Relaxed structures from a DFT study of P on Si's site at the Si core of the basal 90° Shockley partial in SiC (P63mc)

They can include metastable forms and reference structures, such as a clean host or a free molecule. Learned potentials proposed many of the starting structures, and made any amorphous part.

The defect in the dipole's cell (C448PSi447, charge +2, net moment 1 μB), relaxed in r2SCAN:
896
Lattice="19.5304 -20.1947 -1.4829 17.7455 20.1947 1.5496 0 0 12.3107" pbc="T T T"
C 7.01 -2.978 -0.084
Si 5.332 -2.253 -0.104
C 19.099 -17.97 -0.034
Si 20.902 -17.345 -0.035
C 20.981 -15.451 -0.011
C 15.686 -15.426 -0.013
Si 17.464 -14.799 -0.007
Si 22.776 -14.828 -0.004
C 17.497 -12.908 0.014
C 22.813 -12.921 0.022
Si 15.737 -12.274 0.015
Si 21.042 -12.287 0.02
Si 26.388 -12.318 0.045
C 10.428 -10.415 0.025
C 15.735 -10.397 0.034
C 21.052 -10.39 0.04
Si 13.963 -9.776 0.034
Si 19.272 -9.76 0.041
Si 24.619 -9.752 0.048
C 8.648 -7.951 0.006
Si 10.42 -7.354 0.038
C 31.812 -5.319 0.027
Si 6.934 -4.851 -0.033
Si 28.182 -4.592 0.036
C 33.733 -2.813 -0.006
C 28.174 -2.603 0.004
Si 31.971 -2.16 -0.02
C 26.398 -10.397 0.051
C 13.941 -7.9 0.052
C 19.251 -7.863 0.06
C 24.616 -7.831 0.063
C 29.973 -7.828 0.051
Si 15.696 -7.257 0.061
Si 21.022 -7.232 0.065
Si 26.399 -7.186 0.064
C 10.412 -5.507 0.062
C 15.646 -5.375 0.085
C 20.971 -5.338 0.086
C 26.385 -5.256 0.079
Si 12.139 -4.817 0.085
Si 17.392 -4.728 0.09
Si 22.737 -4.696 0.092
C 12.085 -2.933 0.133
C 17.28 -2.835 0.113
C 22.628 -2.797 0.119
Si 15.481 -2.219 0.124
Si 20.794 -2.189 0.115
Si 26.244 -2.094 0.136
C 20.591 -0.303 0.131
Si 18.772 0.324 0.124
Si 10.32 -2.406 0.157
C 15.259 -0.334 0.151
Si 13.428 0.279 0.198
Si 24.036 0.384 0.2
C 25.859 -0.196 0.334
C 9.897 -0.573 0.453
C 8.309 -0.558 1.1
C 29.61 -0.2 1.319
C 4.435 -2.875 1.447
Si 7.89 -2.39 1.442
C 2.926 -0.318 1.412
Si 4.758 0.293 1.365
Si 31.421 0.385 1.436
C 4.936 2.184 1.429
Si 6.778 2.767 1.438
Si 18.246 -17.331 1.508
C 23.655 -15.471 1.531
C 18.325 -15.441 1.528
Si 14.832 -14.776 1.529
Si 20.111 -14.811 1.532
Si 7.766 -7.347 1.538
C 7.779 -5.493 1.521
C 30.998 -2.763 1.531
Si 2.712 -2.213 1.45
Si 34.671 -2.189 1.527
Si 29.216 -2.07 1.504
C 34.875 -0.293 1.493
Si 36.684 0.334 1.502
C 31.582 2.271 1.504
Si 33.364 2.885 1.515
Si 28.175 3.027 1.521
C 6.819 4.676 1.494
C 28.171 4.862 1.544
Si 29.948 5.454 1.54
Si 10.43 10.432 1.543
C 15.799 12.31 1.53
C 21.099 12.284 1.534
Si 17.584 12.931 1.527
Si 22.871 12.889 1.535
Si 12.243 12.968 1.528
C 17.643 14.825 1.505
C 22.908 14.765 1.511
Si 14.101 15.48 1.503
Si 19.435 15.452 1.5
C 19.551 17.35 1.469
Si 17.81 17.995 1.47
C 14.853 -12.897 1.55
C 20.15 -12.913 1.555
C 25.487 -12.946 1.576
Si 13.091 -12.268 1.552
Si 18.383 -12.282 1.556
Si 23.712 -12.297 1.567
C 13.087 -10.406 1.568
C 18.388 -10.394 1.575
C 23.725 -10.389 1.583
Si 11.313 -9.803 1.567
Si 16.614 -9.763 1.577
Si 21.942 -9.756 1.583
Si 27.291 -9.753 1.593
C 11.302 -7.944 1.577
C 16.589 -7.875 1.597
C 21.929 -7.85 1.601
C 27.296 -7.82 1.6
Si 13.054 -7.295 1.593
Si 18.352 -7.243 1.602
Si 23.706 -7.214 1.605
Si 29.081 -7.181 1.588
C 13.02 -5.423 1.62
C 18.297 -5.354 1.624
C 23.667 -5.309 1.625
C 29.094 -5.239 1.576
Si 9.542 -4.915 1.602
Si 14.752 -4.751 1.629
Si 20.053 -4.715 1.629
Si 25.445 -4.655 1.627
Si 30.927 -4.67 1.563
C 10.511 2.085 1.649
C 15.94 2.202 1.649
C 21.249 2.23 1.644
C 26.428 2.346 1.647
Si 12.304 2.768 1.647
Si 17.699 2.838 1.639
Si 22.975 2.889 1.643
C 12.237 4.672 1.604
C 17.616 4.726 1.61
C 22.92 4.764 1.61
Si 8.626 5.285 1.561
Si 14.02 5.331 1.603
Si 19.376 5.368 1.606
Si 24.657 5.438 1.596
C 8.635 7.218 1.555
C 13.992 7.239 1.578
C 19.34 7.258 1.583
C 24.643 7.301 1.578
C 29.951 7.317 1.56
Si 12.204 7.861 1.569
Si 17.557 7.881 1.578
Si 22.866 7.899 1.579
Si 28.179 7.927 1.564
C 12.207 9.777 1.55
C 17.55 9.771 1.557
C 22.856 9.767 1.562
Si 15.776 10.406 1.55
Si 21.087 10.399 1.556
Si 26.397 10.384 1.566
C 9.557 -3.086 1.667
C 14.653 -2.859 1.661
C 19.939 -2.82 1.651
C 25.357 -2.744 1.661
Si 12.868 -2.26 1.681
Si 18.125 -2.202 1.653
Si 23.484 -2.163 1.664
C 17.928 -0.316 1.666
C 23.222 -0.279 1.714
Si 16.107 0.31 1.681
Si 21.413 0.341 1.678
C 12.579 -0.377 1.764
Si 10.705 0.186 1.892
P 26.635 0.559 1.856
Si 7.492 0.207 2.747
Si 28.879 0.551 2.808
C 5.618 -0.36 2.875
C 19.097 -17.97 3.045
Si 20.901 -17.345 3.043
Si 6.934 -4.851 3.045
C 7.01 -2.978 2.993
Si 5.332 -2.253 2.974
C 32.233 -0.267 2.986
Si 2.071 0.321 2.96
Si 34.038 0.349 3.026
C 7.684 2.105 2.967
C 2.237 2.213 2.982
C 28.985 2.377 3.043
Si 4.055 2.826 2.976
Si 30.769 2.942 3.046
Si 5.93 5.331 3.034
C 14.975 14.84 3.045
C 20.288 14.808 3.044
Si 22.07 15.423 3.041
Si 16.779 15.464 3.04
C 16.892 17.363 3.015
C 20.981 -15.451 3.067
C 15.685 -15.426 3.064
Si 17.463 -14.8 3.069
Si 22.776 -14.828 3.073
C 17.497 -12.908 3.091
C 22.813 -12.922 3.1
Si 15.736 -12.274 3.092
Si 21.041 -12.287 3.098
Si 26.388 -12.318 3.123
C 10.428 -10.415 3.102
C 15.735 -10.397 3.111
C 21.052 -10.39 3.117
C 26.398 -10.397 3.129
Si 13.963 -9.776 3.111
Si 19.272 -9.76 3.118
Si 24.619 -9.751 3.126
C 8.648 -7.951 3.083
C 13.941 -7.9 3.13
C 19.251 -7.863 3.138
C 24.616 -7.83 3.141
C 29.973 -7.827 3.128
Si 10.42 -7.354 3.116
Si 15.696 -7.257 3.138
Si 21.022 -7.232 3.143
Si 26.399 -7.186 3.142
C 10.412 -5.507 3.14
C 31.812 -5.319 3.105
Si 28.18 -4.592 3.111
C 33.733 -2.813 3.071
C 28.173 -2.605 3.075
Si 31.97 -2.158 3.058
C 34.201 2.238 3.051
Si 9.544 2.691 3.139
C 9.527 4.626 3.118
C 14.936 4.71 3.148
C 25.547 4.828 3.131
C 30.803 4.809 3.074
Si 11.32 5.295 3.133
Si 16.708 5.354 3.144
Si 22.025 5.388 3.145
Si 27.299 5.474 3.094
C 11.31 7.219 3.11
C 16.672 7.252 3.12
C 21.996 7.269 3.122
C 27.294 7.327 3.101
Si 9.53 7.861 3.094
Si 14.884 7.871 3.114
Si 20.217 7.887 3.118
Si 25.519 7.919 3.112
C 9.537 9.787 3.082
C 14.882 9.772 3.093
C 20.207 9.768 3.098
C 25.511 9.774 3.106
Si 13.105 10.413 3.086
Si 18.437 10.405 3.092
Si 23.736 10.39 3.099
C 13.126 12.327 3.069
C 18.457 12.3 3.07
C 23.739 12.26 3.079
Si 14.921 12.941 3.065
Si 20.234 12.92 3.068
C 15.646 -5.374 3.163
C 20.97 -5.338 3.164
C 26.384 -5.257 3.154
Si 12.139 -4.817 3.163
Si 17.392 -4.727 3.168
Si 22.736 -4.697 3.17
C 12.085 -2.933 3.21
C 17.281 -2.834 3.191
C 22.624 -2.799 3.197
Si 10.32 -2.407 3.234
Si 15.482 -2.218 3.202
Si 20.791 -2.189 3.193
Si 26.246 -2.094 3.19
C 15.26 -0.333 3.229
C 20.582 -0.304 3.212
Si 18.768 0.324 3.205
C 13.247 2.17 3.199
C 18.607 2.215 3.182
C 23.864 2.265 3.186
Si 15.019 2.818 3.183
Si 20.352 2.855 3.178
Si 25.554 2.981 3.187
C 20.276 4.738 3.15
C 25.878 -0.184 3.313
Si 13.428 0.279 3.276
Si 24.035 0.385 3.255
C 9.897 -0.573 3.53
C 8.309 -0.558 4.178
C 29.603 -0.202 4.38
Si 4.758 0.293 4.442
C 4.435 -2.875 4.525
Si 7.89 -2.39 4.519
Si 2.712 -2.213 4.528
C 2.927 -0.318 4.489
Si 31.412 0.389 4.503
C 4.936 2.184 4.507
Si 6.778 2.767 4.515
C 19.551 17.35 4.547
Si 17.809 17.995 4.549
C 17.999 19.891 4.524
Si 18.244 -17.331 4.585
C 23.655 -15.471 4.608
C 18.324 -15.441 4.605
Si 14.835 -14.772 4.606
Si 20.11 -14.811 4.609
C 14.855 -12.894 4.628
C 20.149 -12.913 4.632
Si 13.092 -12.267 4.63
Si 18.383 -12.281 4.633
Si 23.712 -12.297 4.644
C 13.087 -10.405 4.646
Si 11.313 -9.803 4.644
Si 7.766 -7.347 4.616
C 7.779 -5.494 4.599
Si 30.925 -4.669 4.64
C 30.993 -2.762 4.608
Si 34.666 -2.188 4.605
Si 29.208 -2.071 4.579
C 34.865 -0.292 4.575
Si 36.68 0.334 4.582
C 31.578 2.272 4.577
Si 33.362 2.885 4.589
Si 28.16 3.034 4.61
C 6.819 4.676 4.571
C 28.178 4.87 4.62
Si 8.626 5.285 4.638
Si 29.949 5.457 4.619
C 8.635 7.218 4.632
C 29.953 7.32 4.638
Si 12.204 7.861 4.647
Si 28.18 7.927 4.642
C 12.207 9.777 4.628
C 17.55 9.771 4.634
C 22.857 9.767 4.64
Si 10.43 10.432 4.621
Si 15.776 10.406 4.628
Si 21.088 10.399 4.634
Si 26.397 10.384 4.644
C 15.799 12.31 4.608
C 21.099 12.284 4.611
Si 17.584 12.931 4.605
Si 22.871 12.889 4.613
Si 12.243 12.968 4.606
C 17.643 14.825 4.584
C 22.908 14.765 4.589
Si 14.101 15.48 4.581
Si 19.435 15.452 4.578
C 25.487 -12.946 4.654
C 18.388 -10.394 4.653
C 23.725 -10.389 4.66
Si 16.614 -9.763 4.654
Si 21.942 -9.756 4.66
Si 27.291 -9.753 4.671
C 11.302 -7.944 4.655
C 16.589 -7.875 4.674
C 21.929 -7.849 4.678
C 27.295 -7.82 4.677
Si 13.054 -7.295 4.671
Si 18.352 -7.243 4.68
Si 23.707 -7.212 4.683
Si 29.08 -7.181 4.666
C 13.02 -5.423 4.697
C 18.297 -5.354 4.702
C 23.669 -5.306 4.702
C 29.092 -5.239 4.652
Si 9.542 -4.916 4.68
Si 14.752 -4.751 4.707
Si 20.054 -4.715 4.707
Si 25.446 -4.649 4.7
C 9.557 -3.086 4.745
C 14.654 -2.859 4.739
C 19.939 -2.82 4.731
C 25.36 -2.729 4.728
Si 18.126 -2.202 4.732
Si 23.487 -2.161 4.737
C 17.927 -0.316 4.747
C 10.511 2.085 4.726
C 15.94 2.202 4.728
C 21.251 2.23 4.721
C 26.426 2.399 4.715
Si 12.304 2.768 4.725
Si 17.699 2.839 4.717
Si 22.978 2.886 4.722
C 12.237 4.672 4.682
C 17.616 4.726 4.688
C 22.922 4.763 4.687
Si 14.02 5.331 4.681
Si 19.376 5.368 4.684
Si 24.66 5.437 4.673
C 13.992 7.239 4.656
C 19.34 7.258 4.661
C 24.644 7.3 4.655
Si 17.557 7.881 4.656
Si 22.867 7.899 4.657
Si 12.868 -2.259 4.759
C 12.58 -0.377 4.841
C 23.238 -0.279 4.782
Si 16.107 0.309 4.76
Si 21.418 0.342 4.752
Si 26.627 0.567 4.948
Si 10.705 0.186 4.97
Si 7.492 0.207 5.825
Si 28.82 0.561 5.871
C 5.618 -0.36 5.953
Si 2.072 0.321 6.037
C 7.684 2.105 6.045
C 19.097 -17.97 6.121
Si 20.901 -17.345 6.12
C 20.981 -15.451 6.144
C 15.685 -15.424 6.143
Si 17.464 -14.799 6.148
Si 6.934 -4.851 6.123
C 7.01 -2.978 6.071
C 33.726 -2.809 6.149
Si 5.332 -2.253 6.051
Si 31.959 -2.16 6.136
C 32.198 -0.265 6.069
Si 34.027 0.353 6.108
C 2.237 2.213 6.06
C 34.195 2.239 6.129
C 29.008 2.395 6.119
Si 4.055 2.826 6.054
Si 30.769 2.952 6.121
Si 5.93 5.331 6.111
C 13.126 12.328 6.147
C 18.457 12.3 6.148
Si 14.92 12.942 6.143
Si 20.234 12.92 6.146
C 14.974 14.841 6.124
C 20.288 14.808 6.122
Si 22.07 15.423 6.118
Si 16.779 15.464 6.118
C 16.89 17.364 6.093
Si 22.776 -14.828 6.151
C 17.497 -12.908 6.169
C 22.813 -12.921 6.177
Si 15.737 -12.273 6.17
Si 21.041 -12.287 6.176
Si 26.388 -12.318 6.2
C 10.428 -10.414 6.18
C 15.735 -10.396 6.189
C 21.052 -10.39 6.195
C 26.398 -10.397 6.206
Si 13.963 -9.776 6.189
Si 19.272 -9.76 6.196
Si 24.619 -9.751 6.204
C 8.648 -7.951 6.161
C 13.941 -7.9 6.207
C 19.251 -7.862 6.215
C 24.615 -7.83 6.218
C 29.972 -7.827 6.206
Si 10.42 -7.354 6.194
Si 15.696 -7.257 6.216
Si 21.023 -7.232 6.221
Si 26.397 -7.184 6.219
C 10.412 -5.507 6.217
C 15.646 -5.374 6.241
C 20.972 -5.337 6.241
C 26.382 -5.254 6.231
C 31.81 -5.316 6.183
Si 12.139 -4.817 6.24
Si 17.392 -4.727 6.246
Si 22.739 -4.695 6.248
Si 28.178 -4.592 6.188
C 28.165 -2.608 6.153
Si 9.544 2.691 6.217
Si 25.561 2.984 6.247
C 9.527 4.626 6.196
C 14.936 4.71 6.226
C 20.278 4.738 6.228
C 25.547 4.834 6.215
C 30.81 4.817 6.151
Si 11.32 5.295 6.21
Si 16.708 5.354 6.222
Si 22.027 5.388 6.223
Si 27.301 5.474 6.171
C 11.31 7.219 6.188
C 16.672 7.252 6.198
C 21.997 7.269 6.199
C 27.296 7.327 6.179
Si 9.53 7.862 6.172
Si 14.884 7.872 6.192
Si 20.218 7.887 6.196
Si 25.519 7.918 6.191
C 9.536 9.787 6.16
C 14.882 9.772 6.171
C 20.208 9.768 6.176
C 25.511 9.773 6.184
Si 13.105 10.413 6.164
Si 18.437 10.404 6.17
Si 23.737 10.389 6.176
C 23.739 12.26 6.157
C 12.085 -2.933 6.288
C 17.281 -2.835 6.269
C 22.631 -2.796 6.276
Si 10.32 -2.407 6.312
Si 15.482 -2.219 6.28
Si 20.795 -2.189 6.272
Si 26.232 -2.094 6.277
C 15.259 -0.334 6.308
C 20.592 -0.303 6.291
Si 18.773 0.324 6.283
Si 24.034 0.379 6.336
C 13.247 2.17 6.277
C 18.609 2.215 6.26
C 23.868 2.263 6.265
Si 15.019 2.818 6.261
Si 20.354 2.855 6.256
C 25.842 -0.226 6.425
Si 13.428 0.279 6.354
C 9.898 -0.573 6.608
C 8.309 -0.558 7.256
C 29.529 -0.196 7.475
Si 4.759 0.293 7.52
C 4.435 -2.875 7.603
Si 7.89 -2.39 7.597
Si 2.712 -2.213 7.606
C 2.927 -0.318 7.567
C 34.867 -0.292 7.647
Si 31.403 0.406 7.597
C 4.936 2.184 7.584
Si 6.778 2.767 7.593
C 6.819 4.676 7.649
C 19.551 17.35 7.624
Si 17.809 17.995 7.626
C 18 19.891 7.601
Si 18.246 -17.331 7.663
C 23.655 -15.471 7.686
C 18.325 -15.441 7.683
Si 14.835 -14.772 7.686
Si 20.111 -14.811 7.687
C 14.855 -12.894 7.706
C 20.149 -12.913 7.71
C 25.487 -12.946 7.732
Si 13.092 -12.267 7.708
Si 18.383 -12.281 7.711
Si 23.712 -12.297 7.722
C 13.087 -10.405 7.724
C 18.388 -10.393 7.731
C 23.725 -10.389 7.738
Si 11.313 -9.803 7.722
Si 16.614 -9.763 7.732
Si 21.942 -9.756 7.738
Si 27.291 -9.752 7.748
C 11.302 -7.944 7.733
Si 7.766 -7.347 7.694
Si 13.054 -7.295 7.748
Si 29.079 -7.181 7.743
C 7.779 -5.494 7.676
C 29.09 -5.24 7.73
Si 30.921 -4.667 7.718
C 30.985 -2.754 7.686
Si 34.666 -2.188 7.681
Si 29.19 -2.08 7.662
Si 36.681 0.334 7.656
C 31.574 2.28 7.659
Si 33.362 2.888 7.67
Si 28.173 3.026 7.678
C 28.179 4.864 7.699
Si 8.626 5.285 7.716
Si 29.95 5.457 7.695
C 8.635 7.218 7.71
C 13.992 7.239 7.734
C 19.34 7.258 7.738
C 24.644 7.302 7.734
C 29.953 7.32 7.716
Si 12.204 7.862 7.725
Si 17.557 7.881 7.733
Si 22.867 7.899 7.735
Si 28.181 7.928 7.719
C 12.206 9.777 7.705
C 17.551 9.771 7.712
C 22.857 9.767 7.718
Si 10.43 10.433 7.698
Si 15.776 10.406 7.706
Si 21.088 10.399 7.711
Si 26.397 10.384 7.722
C 15.799 12.31 7.685
C 21.099 12.284 7.689
Si 17.585 12.931 7.683
Si 22.871 12.889 7.69
Si 12.242 12.969 7.683
C 17.643 14.825 7.661
C 22.908 14.764 7.666
Si 14.098 15.482 7.658
Si 19.435 15.452 7.656
C 16.589 -7.874 7.752
C 21.929 -7.85 7.756
C 27.295 -7.819 7.755
Si 18.352 -7.243 7.758
Si 23.706 -7.213 7.761
C 13.02 -5.423 7.775
C 18.297 -5.354 7.78
C 23.668 -5.308 7.78
Si 9.542 -4.916 7.758
Si 14.752 -4.751 7.784
Si 20.054 -4.715 7.785
Si 25.446 -4.653 7.783
C 9.557 -3.086 7.822
C 14.653 -2.859 7.816
C 19.941 -2.82 7.808
C 25.363 -2.743 7.819
Si 12.868 -2.26 7.837
Si 18.127 -2.202 7.809
Si 23.493 -2.162 7.821
C 17.929 -0.316 7.823
Si 16.108 0.309 7.837
Si 21.423 0.342 7.836
C 10.511 2.085 7.804
C 15.941 2.202 7.805
C 21.254 2.23 7.8
C 26.438 2.384 7.787
Si 12.304 2.768 7.803
Si 17.7 2.838 7.795
Si 22.983 2.886 7.798
C 12.237 4.672 7.759
C 17.616 4.726 7.766
C 22.923 4.763 7.766
Si 14.02 5.331 7.758
Si 19.377 5.368 7.762
Si 24.661 5.439 7.753
C 12.579 -0.377 7.919
C 23.243 -0.277 7.872
Si 10.705 0.186 8.048
Si 26.563 0.558 7.973
Si 7.492 0.207 8.902
C 5.618 -0.36 9.03
Si 28.904 0.568 9.029
C 7.01 -2.978 9.149
Si 5.332 -2.253 9.129
C 32.217 -0.263 9.138
Si 2.072 0.321 9.114
C 7.684 2.105 9.123
C 2.237 2.213 9.137
Si 4.055 2.826 9.131
C 19.098 -17.97 9.199
Si 20.901 -17.345 9.198
C 20.981 -15.451 9.222
C 15.686 -15.424 9.22
Si 17.465 -14.799 9.225
Si 22.776 -14.827 9.229
C 17.498 -12.907 9.246
Si 15.737 -12.273 9.248
C 8.648 -7.951 9.239
Si 6.934 -4.851 9.2
C 33.728 -2.81 9.226
C 28.174 -2.618 9.239
Si 31.963 -2.157 9.212
Si 34.034 0.352 9.18
C 34.198 2.24 9.206
C 28.999 2.393 9.209
Si 30.775 2.955 9.209
C 30.808 4.817 9.231
Si 5.93 5.331 9.189
Si 27.302 5.474 9.248
Si 9.53 7.862 9.249
C 9.536 9.788 9.238
C 14.882 9.772 9.248
Si 13.105 10.413 9.242
Si 18.437 10.404 9.247
C 13.126 12.328 9.224
C 18.457 12.3 9.225
C 23.739 12.26 9.235
Si 14.92 12.942 9.221
Si 20.234 12.919 9.223
C 14.973 14.842 9.2
C 20.288 14.808 9.2
Si 22.07 15.423 9.196
Si 16.778 15.464 9.196
C 16.889 17.364 9.17
C 22.813 -12.921 9.255
Si 21.042 -12.286 9.253
Si 26.388 -12.318 9.278
C 10.428 -10.415 9.258
C 15.735 -10.396 9.267
C 21.052 -10.39 9.273
C 26.398 -10.397 9.284
Si 13.963 -9.776 9.267
Si 19.272 -9.76 9.274
Si 24.619 -9.751 9.281
C 13.941 -7.9 9.285
C 19.251 -7.863 9.293
C 24.615 -7.831 9.296
C 29.972 -7.827 9.283
Si 10.42 -7.354 9.271
Si 15.696 -7.257 9.294
Si 21.022 -7.232 9.298
Si 26.398 -7.186 9.298
C 10.412 -5.507 9.295
C 15.646 -5.375 9.318
C 20.971 -5.338 9.319
C 26.384 -5.256 9.312
C 31.81 -5.316 9.259
Si 12.139 -4.817 9.318
Si 17.392 -4.728 9.323
Si 22.738 -4.696 9.325
Si 28.182 -4.596 9.27
C 17.281 -2.835 9.346
Si 20.795 -2.19 9.35
C 18.609 2.215 9.337
C 23.876 2.265 9.343
Si 9.545 2.691 9.294
Si 15.019 2.818 9.338
Si 20.355 2.855 9.333
Si 25.573 2.979 9.336
C 9.527 4.626 9.273
C 14.936 4.71 9.303
C 20.278 4.738 9.305
C 25.551 4.83 9.291
Si 11.32 5.295 9.288
Si 16.708 5.354 9.299
Si 22.027 5.387 9.3
C 11.31 7.219 9.265
C 16.672 7.252 9.275
C 21.997 7.268 9.277
C 27.296 7.327 9.256
Si 14.884 7.872 9.269
Si 20.218 7.886 9.274
Si 25.52 7.918 9.269
C 20.208 9.768 9.253
C 25.511 9.773 9.262
Si 23.737 10.389 9.254
C 12.084 -2.933 9.366
C 22.63 -2.797 9.355
Si 10.32 -2.407 9.39
Si 15.482 -2.219 9.357
Si 26.255 -2.102 9.359
C 15.259 -0.334 9.384
C 20.591 -0.304 9.369
Si 13.428 0.279 9.431
Si 18.772 0.324 9.361
Si 24.061 0.389 9.416
C 13.247 2.17 9.354
C 25.933 -0.219 9.53
C 9.897 -0.573 9.686
C 8.309 -0.558 10.333
C 2.927 -0.318 10.644
C 29.62 -0.203 10.561
Si 4.759 0.293 10.597
Si 18.247 -17.331 10.741
C 4.435 -2.875 10.68
Si 7.89 -2.39 10.674
Si 2.712 -2.213 10.683
Si 29.213 -2.074 10.739
C 34.869 -0.292 10.723
Si 36.682 0.334 10.734
Si 31.427 0.392 10.675
C 4.936 2.184 10.662
C 31.583 2.276 10.737
Si 6.778 2.767 10.67
Si 33.366 2.887 10.749
C 6.819 4.676 10.726
C 17.643 14.825 10.738
C 22.908 14.764 10.744
Si 14.099 15.482 10.736
Si 19.435 15.452 10.733
C 19.551 17.35 10.702
Si 17.809 17.995 10.703
C 18 19.892 10.677
C 23.655 -15.471 10.764
C 18.325 -15.441 10.761
Si 14.836 -14.772 10.764
Si 20.111 -14.811 10.765
C 14.855 -12.894 10.784
C 20.15 -12.913 10.788
C 25.487 -12.946 10.809
Si 13.092 -12.267 10.786
Si 18.383 -12.281 10.789
Si 23.712 -12.297 10.8
C 13.087 -10.405 10.802
C 18.388 -10.393 10.809
C 23.725 -10.389 10.816
Si 11.313 -9.803 10.8
Si 16.614 -9.763 10.81
Si 21.942 -9.756 10.816
Si 27.291 -9.753 10.826
C 11.302 -7.944 10.81
C 16.589 -7.875 10.83
C 21.929 -7.849 10.834
C 27.296 -7.82 10.833
Si 7.766 -7.347 10.771
Si 13.054 -7.295 10.826
Si 18.352 -7.243 10.835
Si 23.707 -7.213 10.838
Si 29.08 -7.182 10.822
C 7.779 -5.493 10.754
C 29.094 -5.241 10.81
Si 9.542 -4.915 10.835
Si 30.926 -4.67 10.797
C 30.997 -2.763 10.766
Si 34.668 -2.188 10.759
Si 28.167 3.036 10.774
C 12.237 4.672 10.837
C 17.616 4.726 10.843
C 22.924 4.762 10.843
C 28.179 4.872 10.778
Si 8.626 5.285 10.794
Si 14.02 5.331 10.836
Si 19.376 5.368 10.839
Si 24.662 5.433 10.83
Si 29.95 5.459 10.776
C 8.635 7.218 10.788
C 13.992 7.239 10.811
C 19.34 7.258 10.816
C 24.645 7.298 10.812
C 29.953 7.321 10.794
Si 12.204 7.861 10.802
Si 17.557 7.881 10.811
Si 22.868 7.898 10.812
Si 28.18 7.927 10.797
C 12.206 9.777 10.783
C 17.55 9.771 10.79
C 22.857 9.766 10.796
Si 10.43 10.433 10.776
Si 15.776 10.406 10.783
Si 21.088 10.399 10.789
Si 26.397 10.384 10.799
C 15.799 12.31 10.763
C 21.1 12.284 10.767
Si 17.585 12.931 10.76
Si 22.871 12.889 10.768
Si 12.242 12.969 10.76
C 13.02 -5.423 10.853
C 18.297 -5.355 10.857
C 23.669 -5.307 10.858
Si 14.752 -4.751 10.862
Si 20.054 -4.715 10.862
Si 25.448 -4.651 10.863
C 9.557 -3.086 10.9
C 14.653 -2.859 10.894
C 19.939 -2.821 10.885
C 25.366 -2.732 10.899
Si 12.868 -2.26 10.914
Si 18.126 -2.202 10.887
Si 23.495 -2.164 10.897
C 17.927 -0.316 10.9
C 23.261 -0.279 10.945
Si 16.107 0.309 10.914
Si 21.426 0.343 10.907
C 10.511 2.085 10.881
C 15.941 2.202 10.882
C 21.254 2.23 10.876
C 26.436 2.392 10.878
Si 12.304 2.768 10.88
Si 17.7 2.839 10.872
Si 22.982 2.885 10.875
C 12.579 -0.377 10.997
Si 10.705 0.186 11.125
Si 26.652 0.562 11.132
Si 7.492 0.207 11.98
C 5.618 -0.36 12.108
Si 28.846 0.554 12.064
C 32.231 -0.268 12.221
Si 2.072 0.321 12.192
C 7.684 2.105 12.2
C 2.237 2.213 12.215
Si 4.055 2.826 12.209
C 16.891 17.364 12.247
Si 34.04 0.35 12.261
C 34.201 2.239 12.284
C 29.012 2.395 12.282
Si 30.775 2.951 12.285
C 30.811 4.817 12.309
Si 5.93 5.331 12.267
Si 27.299 5.473 12.326
C 11.31 7.219 12.343
C 27.294 7.326 12.335
Si 9.53 7.862 12.327
Si 14.884 7.872 12.347
Si 25.519 7.918 12.346
C 9.537 9.787 12.315
C 14.882 9.772 12.326
C 20.207 9.768 12.331
C 25.511 9.774 12.339
Si 13.105 10.413 12.319
Si 18.437 10.404 12.325
Si 23.737 10.389 12.332
C 13.126 12.328 12.302
C 18.457 12.3 12.303
C 23.739 12.26 12.312
Si 14.92 12.942 12.298
Si 20.234 12.919 12.301
C 14.974 14.841 12.278
C 20.288 14.808 12.277
Si 22.07 15.423 12.274
Si 16.779 15.464 12.273
C 13.247 2.17 12.432
C 18.608 2.215 12.414
C 23.864 2.264 12.424
Si 9.545 2.691 12.372
Si 15.019 2.818 12.416
Si 20.353 2.855 12.41
Si 25.556 2.972 12.401
C 9.527 4.626 12.351
C 14.936 4.71 12.381
C 20.277 4.738 12.382
C 25.549 4.823 12.377
Si 11.32 5.295 12.366
Si 16.708 5.354 12.377
Si 22.026 5.388 12.377
C 16.672 7.252 12.353
C 21.996 7.269 12.354
Si 20.217 7.887 12.351
C 18.001 19.891 13.754
